Calculated properties

monoclinic GaTe [C2/m] by DD-RSH-CAM with spin-orbit coupling -> calculated DD-RSH-CAM minimum direct gap minus fundamental gap 0.04 eV
Cs3BrCl2 [P4/mmm, #123] by r2SCAN+rVV10 -> EST (hole) 0.84 eV, self-trapped hole level depth 2.33 eV